First-principles data

## LiNa$_{2}$SbSe$_{4}$ (I$\bar{4}$)
r2SCAN meta-GGA results
remark: doubtful: it relaxed to a cell whose proportions differ from the given one's by over 8%
computed E$_{gap}$: 1.9 eV

## CuInTlCl$_{2}$Br$_{2}$ (Cmmm)
DFT (PBEsol) results
computed E$_{gap}$: 0.0 eV

## NaLiTa2O6 (R3), R3 order with 100% unlike pairs
r²SCAN+D3(BJ) results
computed E$_{gap}$: 4.0 eV

## HgPbSe$_{2}$ (C2/m)
r2SCAN meta-GGA results
computed E$_{gap}$: 0.0 eV

## YScAl4 (Pmma)
r2SCAN meta-GGA results
computed E$_{gap}$: 0.0 eV

## Ni$_{3}$Fe$_{4}$ (I4/mmm)
SCAN+rVV10 results
computed E$_{gap}$: 0.0 eV

## Mg$_{4}$La$_{3}$Sr (Cmmm)
HSE06 hybrid DFT results
computed E$_{gap}$: 0.0 eV

## BiLiCs$_{2}$Cl$_{6}$ (Fm$\bar{3}$m), in the Cs$_{2}$LiInCl$_{6}$ lattice
DFT-LDA results
computed E$_{gap}$: 3.4 eV

## Ga$_{2}$BaGeO$_{6}$ (R3), ordered, space group R3, 67% unlike pairs
TM results
computed E$_{gap}$: 3.3 eV

## Ga$_{3}$SbAs$_{2}$ (I$\bar{4}$m2)
r2SCAN meta-GGA results
computed E$_{gap}$: 0.4 eV

## HfSnPtS6 (P-31m)
HSE06 hybrid DFT results
computed E$_{gap}$: 2.3 eV

## L12 Ni$_{3}$Pt, ε$_{biax}$ = +1% in the (111) plane
PBEsol+DMFT results
computed E$_{gap}$: 0.0 eV

## CrAu5 (C2/m)
mTASK results
computed E$_{gap}$: 0.0 eV

## Ga$_{3}$Pd$_{2}$RhSc$_{3}$ (P$\bar{6}$2m)
OFR2 results
computed E$_{gap}$: 0.0 eV

## Ti$_{2}$HfC$_{2}$ (P6$_{3}$/mmc)
DFT-LDA results
computed E$_{gap}$: 0.0 eV

## HfYNO$_{2}$ (I2$_{1}$2$_{1}$2$_{1}$)
DSH results
computed E$_{gap}$: 4.1 eV

## Ba2HfSe4 (I4/mmm)
HSE06 hybrid DFT results
computed E$_{gap}$: 1.2 eV

## Ag$_{2}$S$_{3}$ (R$\bar{3}$m)
HSE06+D3(BJ) results
computed E$_{gap}$: 0.0 eV

## In$_{2}$Ta$_{3}$Zr$_{3}$ (I4mm), in the Ta$_{3}$Nb$_{3}$In$_{2}$ lattice
SOGGA results
computed E$_{gap}$: 0.0 eV

## Ag4C4N4Te3S (Pm), +1.5% biaxial strain in the (001) plane
evGW0@r²SCAN results
computed E$_{gap}$: 3.1 eV

## Al$_{2}$Mn$_{2}$Si (P$\bar{3}$m1)
DFT (PBEsol) results
computed E$_{gap}$: 0.0 eV

## Mo$_{3}$NbSe$_{6}$Te$_{2}$ (P3m1), ε$_{biax}$ = -1.6% in the (0001) plane
HSE06+D3(BJ) results
computed E$_{gap}$: 0.0 eV

## CO2 (Pbcn), at 4.5 GPa
HSE06+D3 results
computed E$_{gap}$: 8.6 eV

## PdZn$_{3}$Au$_{10}$W$_{2}$ (Amm2), ε$_{biax}$ = -1.5% in the (001) plane
PBEsol+DMFT results
computed E$_{gap}$: 0.0 eV

## NbTi$_{4}$N$_{5}$ (I4/mmm)
HSE06 hybrid DFT results
computed E$_{gap}$: 0.0 eV

## mercuric cyanamide (P2$_{1}$/c), ε$_{biax}$ = -1% in the (001) plane
DD-r²SCANH results
computed E$_{gap}$: 3.6 eV

## IrSnTe4 (P2/m), P2/m order with 67% unlike pairs
HISS results
computed E$_{gap}$: 0.0 eV

## GaInAsSb (P3m1), in the InGaPSb lattice
r2SCAN meta-GGA results
computed E$_{gap}$: 0.0 eV

## ε-tricobalt nitride, ε$_{biax}$ = +0.8% in the (10$\bar{1}$0) plane
r2SCAN meta-GGA results
computed E$_{gap}$: 0.0 eV

## InIr$_{4}$Ca$_{2}$Ge$_{3}$ (P$\bar{4}$m2)
DFT-LDA results
computed E$_{gap}$: 0.0 eV

## La4NiPdN4 (Cmmm), +3.6% biaxial strain in the (001) plane
HSE06 hybrid DFT results
computed E$_{gap}$: 0.0 eV

## Ir$_{3}$La$_{4}$Ge (Pmm2), at a pressure of 4.5 GPa
DFT (PBEsol) results
computed E$_{gap}$: 0.0 eV